First-principles data

| compound | symmetry | case | method | remark | result |
|---|---|---|---|---|---|
| zircon-type HfSiO<sub>4</sub> | - | substitutional rhodium impurity at the silicon site | DD-RSH-CAM | - | nearest-neighbour distance d<sub>NN</sub> of Rh (neighbour: O), charge +2 1.74 Å; displacement of Rh from the lattice site in charge state +2 0.42 Å; nearest-neighbour distance d<sub>NN</sub> of Rh (neighbour: O), charge +1 1.77 Å; displacement of Rh from the lattice site in charge state +1 0.00 Å; nearest-neighbour distance d<sub>NN</sub> of Rh (neighbour: O), charge 0 1.82 Å; displacement of Rh from the lattice site in charge state 0 0.01 Å |
| α-GaN | - | cadmium–cadmium defect pair (Cd<sub>Ga</sub>–Cd<sub>Ga</sub>), most favourable atomic arrangement for each defect charge | HSE06 hybrid DFT | not checked against measurements | ΔE<sub>form</sub> at ε<sub>vol</sub> = -1.5% (hydrostatic), q = -1, E<sub>F</sub> at VBM 320 meV; ΔE<sub>form</sub> at ε<sub>vol</sub> = +1.5% (hydrostatic), q = -1, E<sub>F</sub> at VBM -314 meV; E<sub>form</sub>(ε<sub>biax</sub> = -2%) − E<sub>form</sub>(ε<sub>biax</sub> = 0), (001) plane, q = -1, E<sub>F</sub> = E<sub>V</sub> 630 meV; E<sub>form</sub>(ε<sub>biax</sub> = +2%) − E<sub>form</sub>(ε<sub>biax</sub> = 0), (001) plane, q = -1, E<sub>F</sub> = E<sub>V</sub> -820 meV; change in defect formation energy at -1% strain under uniaxial stress along [100] for charge state -1, most favorable orientation, Fermi level at the VBM 66 meV; change in defect formation energy at +1% strain under uniaxial stress along [100] for charge state -1, most favorable orientation, Fermi level at the VBM -160 meV |
| amorphous ternary oxide containing indium and zinc in a mole ratio of 2 to 1 | - | Zn atom (bonded to 4 O; 2.47 Å from the defect) at interstitial H (charge -1; as a hydroxyl; nearest metals Zn at 2.5 Å, Zn at 2.6 Å, Zn at 2.6 Å, In at 2.7 Å and In at 2.8 Å) | r2SCAN meta-GGA | not checked against measurements; a learned potential made the glass; it may ionize in a larger cell; metals trap two of the electrons, and in HSE06 such forms are almost never as stable as charge +1; without the cell's charged background, about 0.2 eV higher per unit of positive charge; with the core hole its sign may differ | Zn 1s binding energy shift in the initial-state approximation, relative to the Zn mean in the pristine film 0.41 eV; Zn 1s binding energy shift in the initial-state approximation, relative to the same atom without the defect -0.10 eV |
| W on Ga's site with added H near the interface of amorphous Al2O3 on β-Ga2O3(-201) | - | 7.0 Å into the β-Ga2O3 from interface 1 | HSE06 hybrid DFT | one site in one model; the passivant doesn't stay bonded at the defect; its depth differs with its charge; not checked against measurements | binding energy (positive if bound) relative to interstitial H 4.3 Å into the β-Ga2O3 (Fermi level at the VBM of β-Ga2O3) -1.01 eV; binding energy (positive if bound) relative to interstitial H 4.3 Å into the β-Ga2O3 (Fermi level at the CBM of β-Ga2O3) 0.09 eV |
| bulk Y2O3 | Ia-3 | etch reaction 1/2 Y2O3(s) + 3 CF3COOH(g) → Y(CF3COO)3(g) + 1.5 H2O(g) | HSE06-D3(BJ)//r2SCAN+rVV10 | only r2SCAN+rVV10 has a lab check's verdict | energy of the overall reaction per atom removed 0.60 eV |
| a single Si adatom on V(110) | - | - | r2SCAN+rVV10 | not checked against measurements; the slab's magnetism may be an artefact | atomic adsorption energy with respect to the isolated atom (negative means binding) -5.214 eV |
| aqueous [Sn(C<sub>3</sub>H<sub>4</sub>N<sub>2</sub>)<sub>2</sub>(H<sub>2</sub>O)<sub>3</sub>]²⁺ ion | - | roughly square pyramidal, singlet, ligand bound by 2 ring N, protonated at ring N ×2; ligand, in any protonation state: pyrazole | B3LYP-D4/C-PCM with no outer waters | - | harmonic frequency of the highest-energy normal mode 3844 cm-1 |
| MgZn7Se8 | F-43m | interstitial Ta, an ordered alloy, in the growth that favours it most, with chemical potentials relative to the elements of -0.06 eV for Ta | r2SCAN with HSE06 band edges | a lower state may be missing; an unsure finite-size correction; not checked against measurements | energy of formation for net charge +5 with the electron chemical potential at the VBM 0.47 eV; energy of formation for net charge +4 with the electron chemical potential at the VBM 0.56 eV; energy of formation for net charge +3 with the electron chemical potential at the VBM 0.55 eV |
| β-Si<sub>3</sub>N<sub>4</sub>(0001) with surface densities of 6.0 nm⁻² for NH<sub>2</sub> and 6.0 nm⁻² for NH | - | band of the Si-N stretch of NH2 bonded to Si (mixed with the motion of the slab's own bonds; 5 modes per cell) at the reacting site before the step N-H* + Hf(NEtMe)4 → N-Hf(NEtMe)3* + HNEtMe, cell area 1.5 nm² | rev-vdW-DF2 | not checked against measurements | out-of-plane IR intensity per cell 100 km/mol |
| Si(100)-(2×1) with one OH and one H coadsorbed on each dimer in a non-alternating arrangement along the row | - | C atom (in CH2; bonded to 2 H, and to 2 Si of the surface) of reacted CH2 (inserted into a surface Si-Si bond), θ = 0.85 nm⁻² | r2SCAN+rVV10 | the surface is metastable, as it has a lower form; other products may be lower | interatomic distance between bonded C and H atoms 1.10 Å; minimum C–Si bond distance to the substrate 1.88 Å; largest C(adsorbate)–Si(surface) bond distance 1.89 Å; height along the surface normal, measured from the adsorbate-free slab's topmost heavy atom -0.5 Å |
| wurtzite GaN with 8.33% Li and 8.33% P on the cation sublattice | - | zero stress, one Ga<sub>40</sub>Li<sub>4</sub>P<sub>4</sub>N<sub>48</sub> SQS supercell, coherent switching path through the planar layered-hexagonal structure | r2SCAN+rVV10 | this method missed its lab check; real films switch at far lower fields | ideal coercive field from the steepest point of the switching energy profile, forward 35.5 MV/cm; theoretical intrinsic coercivity from the steepest slope of the polarization-reversal path, backward 36.7 MV/cm |
| corundum (Al<sub>2</sub>O<sub>3</sub>) | - | iridium interstitial defect, charge +1, atom: Al with 4 O at 1.76 to 1.97 Å and 1 Ir at 2.20 Å, 2.2 Å from the defect | PBEsol ΔSCF on r2SCAN geometries | such values missed their lab check, which had only other elements | Al 2p core-level shift relative to the perfect crystal -0.45 eV |
| cubic Sc2O3 | Ia-3 | Al on Sc's site next to Zr on Sc's site, in its lowest form at each charge | r2SCAN meta-GGA | not checked against measurements | Ω<sub>rel</sub> for q = -1 with E<sub>F</sub> at the valence-band maximum -2.4 Å³; Ω<sub>rel</sub> for q = -1 with E<sub>F</sub> at the conduction-band minimum -3.7 Å³; minimum dE_f/dε over defect orientations for biaxial tensile strain in the (001) plane, q = -1, E<sub>F</sub> at the VBM 23 meV/%; upper bound over defect orientations of the formation energy change per unit tensile biaxial strain in the (001) plane, charge -1, Fermi level at VBM 39 meV/%; dE_f/dε for uniaxial stress ∥ [110] (ε > 0 in tension, q = -1, E<sub>F</sub> = E<sub>VBM</sub>, min. over orientations) -14 meV/%; max. dE_f/dε over orientations (uniaxial stress ∥ [110], tensile ε > 0, q = -1, E<sub>F</sub> = E<sub>VBM</sub>) 31 meV/% |
| sphalerite-type CdTe | - | substitutional technetium impurity at the cadmium site, overall spin moment 4 μB when the defect charge is +1, 5 μB when it is 0 | HSE06 + one-dimensional multiphonon theory | the spin is unsure; from an extrapolated curve; near or past the s-wave limit, so it only shows fast capture; such values missed their lab check badly, and real capture can be far faster | direct multiphonon hole capture cross-section at room temperature, charge state 0 8e-14 cm²; direct multiphonon hole capture cross-section at 150 K, charge state 0 1.4e-13 cm²; direct multiphonon hole capture cross-section at 450 K, charge state 0 5.6e-14 cm²; nonradiative hole capture coefficient at room temperature, direct multiphonon emission, for a centre initially in charge state 0 1.1e-06 cm³/s; activation energy of the hole capture cross section near 300 K for charge state 0 -0.02 eV |
| gaseous MgCl(NEtMe)⁺ | - | doublet, cation of: chloro(ethylmethylamido)magnesium | ωB97X-D3(BJ) | - | energy of zero-point vibrations 2.999 eV |
| amorphous ternary oxide containing indium and zinc in a mole ratio of 1 to 3 | - | Zn atom (bonded to 4 O; 2.38 Å from the defect) at an O vacancy (charge +2; the missing O was bonded to 4 Zn; nearest metals Zn at 2.2 Å, Zn at 2.4 Å, Zn at 2.5 Å, Zn at 2.8 Å and Zn at 3.5 Å) | r2SCAN meta-GGA | such values missed their lab check; a learned potential made the glass | C_Q (e²qQ/h) of ⁶⁷Zn 46.5 MHz; asymmetry parameter η of the electric field gradient tensor 0.08 |
| monoclinic indium gallium zinc oxide (InGaZnO<sub>4</sub>) | P2/m | tin–tungsten defect pair (Sn<sub>In</sub>–W<sub>In</sub>), ordered cation arrangement, In site with 6 O at 2.19 Å average plus In site with 6 O at 2.19 Å average, magnetization 1 μB in charge state +3, 2 μB in charge state +2, metastable geometry in charge state +2 | HSE06 + one-dimensional multiphonon theory | the pair isn't bound at some charges; from an extrapolated curve; near or past the s-wave limit, so it only shows fast capture; such values missed their lab check badly, and real capture can be far faster | direct MPE electron capture cross section at room temperature (initial charge +3) 6.8e-14 cm²; direct MPE electron capture cross section at 150 K (initial charge +3) 1.1e-13 cm²; direct multiphonon electron capture coefficient at room temperature for the defect in charge state +3 1.6e-06 cm³/s; local Arrhenius activation energy of the electron-capture cross-section σ<sub>n</sub> at about 300 K, trap charge +3 before capture -0.02 eV |
| atomic iodine adsorbed on the Si-terminated (10-12) surface of NbSi<sub>2</sub> with 9.1 preadsorbed chlorine atoms per nm² | - | surface cell area 1.53 nm² | RPBE//rev-vdW-DF2 | the same calculation in rev-vdW-DF2 missed its lab check on clean surfaces; the surface itself rearranges; the layer rearranges into a higher form than its reference, and a lower one may exist; the layer has a lower arrangement that the search missed; the search may have missed a lower arrangement of the layer; may include a further rebuilding of the surface | adsorption energy (negative values indicate binding) -0.78 eV; E<sub>ads</sub> − E<sub>ads</sub>(clean surface), positive if weaker 1.47 eV |
| SiH<sub>2</sub>(OCH<sub>3</sub>)<sub>2</sub> + H<sub>2</sub> → SiH<sub>3</sub>OCH<sub>3</sub> + CH<sub>3</sub>OH (gas-phase protonolysis) | - | - | PW6B95-D3(BJ)//ωB97X-D3(BJ) | - | ΔH of reaction at 298 K 104.3 kJ/mol |
| B on Si's site with added H near the interface of pseudomorphic Si0.75Ge0.25 on Si(001) | - | 7.5 Å into the Si from interface 1 | r2SCAN meta-GGA | one site in one model; not checked against measurements | E<sub>b</sub> vs. free H atom (E<sub>F</sub> = E<sub>V</sub> of Si<sub>0.75</sub>Ge<sub>0.25</sub>, positive when bound) 1.87 eV; H removal energy referenced to the free atom at E<sub>F</sub> = (E<sub>c</sub> + E<sub>v</sub>)/2 of Si<sub>0.75</sub>Ge<sub>0.25</sub> (positive if bound) 1.59 eV; binding energy with respect to free atomic hydrogen for a Fermi level at the Si<sub>0.75</sub>Ge<sub>0.25</sub> conduction-band edge (positive means favourable) 1.30 eV |
| w-AlN | - | calcium–sulfur defect pair (Ca<sub>Al</sub>–S<sub>N</sub>), most favourable atomic arrangement for each defect charge | HSE06 hybrid DFT | the pair may not be bound; not checked against measurements | charge-state transition level (+/2+) referenced to the VBM 0.20 eV; pressure coefficient of the (+2/+1) transition level relative to the valence band maximum -4 meV/GPa; rate of change with pressure of E<sub>C</sub> − E<sub>T</sub> for the (+2/+1) level 48 meV/GPa |
| Si-rich hydrogenated amorphous silicon nitride (a-SiN:H, 13 at.% H, Si<sub>52</sub>N<sub>56</sub>H<sub>16</sub> supercell) | - | reaction Si-N + HBr → Si-Br + H-N of one molecule with one Si-N bond, one representative bond, length 1.75 Å, reacting Si center with 1 H and 3 N neighbors, departing N with 3 Si at 108° and 133° relative to the bond | r2SCAN+rVV10 | the glass is a bond-switching model | calculated band gap at Γ of the host cell before the molecule is added 2.65 eV; calculated E<sub>g</sub> (supercell, Γ, pre-reaction complex) 2.62 eV; calculated Γ-point electronic gap of the cell in the reaction's final state 2.63 eV |
| interstitial oxygen just below the platinum (111) surface | - | 14.8 O/nm² adlayer (7 per cell), weakest-bound atom placed in its most stable position 2.15 to 4.3 Å beneath the surface, all others adsorbed | rev-vdW-DF2 | metastable, as a structure with a displaced host atom lies lower | maximum host-atom displacement induced by all O atoms in the cell 0.55 Å; E<sub>strain</sub> of the host lattice (whole cell, due to all O atoms) 2.29 eV |
| bare Ru(0001) slab | - | C atom (bonded to 2 H and 2 C, and to Ru of the surface) of intact adsorbed CpH, θ = 0.99 nm⁻² | r2SCAN on r2SCAN+rVV10 geometries | - | C Bader charge (ground state) -0.02 e; net Bader charge of the core-ionized carbon atom, core-hole charge included -1.07 e; gain in QTAIM electron population of the adsorbate due to the core hole (exaggerates the charge transfer) 0.69 |
| oxidation of the Ge-Ge bond of cluster-model germanium, Ge(GeH<sub>3</sub>)<sub>3</sub>-GeH<sub>3</sub>, by H<sub>2</sub>O<sub>2</sub> with added HCl in water | - | 3 more explicit waters, c(etchant) = 1 mol/L, etchant preassembled, oxidation in one step | ωB97M-V/SMD//B3LYP-D4 | this method missed its lab check; probably too high, as this functional overestimates saddles with a long O-O bond | electronic energy of the transition state relative to the separated reactants (2 Ge-O bonds form, Ge-Ge breaks and O-O breaks) 92.1 kJ/mol |
| amorphous In-Ga-Zn oxide (In:Ga:Zn = 2:1:2) | - | O atom (of a hydroxyl; neighbours Zn at 2.03 Å (which has 5 O), Zn at 2.20 Å (4 O), In at 2.28 Å (5 O); H at 0.968 Å; 0.97 Å from the defect) at interstitial H (charge +1; as a hydroxyl; nearest metals Zn at 2.5 Å, Zn at 2.6 Å, In at 2.8 Å, In at 2.8 Å and In at 3.2 Å) | r2SCAN ΔSCF | a learned potential made the glass; includes a lasting rearrangement of the glass; without the cell's charged background, about 0.2 eV higher per unit of positive charge | oxygen 1s core-level binding energy minus its mean value in the film without defects 1.29 eV |
| gas-phase ligand exchange WH2Cp2 + SiH3N(CH3)2 → WH(N(CH3)2)Cp2 + SiH4 | - | - | transition-state theory with Eckart tunneling on r2SCAN-D4//ωB97X-D3(BJ) | not checked against measurements; part of the path wasn't followed, so the barrier may be higher | log10 rate constant (cm3 molecule-1 s-1, 100 °C, high-P limit) -47.4; log10 rate constant (cm3 molecule-1 s-1, 200 °C, high-P limit) -40.8; log10 rate constant (cm3 molecule-1 s-1, 300 °C, high-P limit) -36.5; log10 rate constant (cm3 molecule-1 s-1, 400 °C, high-P limit) -33.4 |
| gas-phase dissociative ionization e⁻ + ScCl2(NEt2) → ScCl2⁺ + NEt2 + 2 e⁻ | - | - | ωB97M-V//ωB97X-D3(BJ) | not checked against measurements | thermodynamic threshold (T = 0 K) 10.98 eV |
| diamond(100)-(2×1), with one H on each dimer atom, after adsorbing 1.0 O per nm² | - | reaction 1/2 O2(g) → O(surface), 1.01 nm² surface cell | RPBE//r2SCAN+rVV10 | r2SCAN+rVV10 missed its lab check on metals; a rebuilt layer, which a real surface needn't reach | ΔE<sub>r</sub> averaged over coverage from 0 to this value -1.10 eV |
| adsorbate-free Ta(110) surface | - | ordered monolayer of the thiol C11H24S (R-SH → RS* + ½ H2, R = undecyl) | optB88-vdW on rev-vdW-DF2 geometries | this kind of calculation missed its lab check | grafting density giving the lowest per-molecule energy (of 3.72, 4.35 and 5.21) 3.72 molecules/nm² |
| unsaturated bond on three-coordinate Si (nearest neighbors Ge, O and Si) near the boundary between SiO<sub>2</sub> and the (001) face of Si<sub>0.5</sub>Ge<sub>0.5</sub> strained to the lattice parameter of Si | - | 0.7 Å into the Si0.5Ge0.5 from interface 2, total charge 0, reaction: Si-H + H′2 → Si-H′ + HH′ | HSE06 hybrid DFT | one path at one site in one model; the reactants have a lower arrangement; the products have a lower arrangement; this method missed its lab check | ΔE = E<sub>final</sub> − E<sub>initial</sub> 0.11 eV |
| trigonal tantalum carbide (Ta<sub>2</sub>C) | P-3m1 | germanium diffusion by exchange with a vacancy, Ta-site substitutional–vacancy pair, vacancy also on the Ta site | optB86b-vdW on r2SCAN geometries | the same calculation in r2SCAN missed its lab check | Q at fixed vacancy concentration 2.75 eV |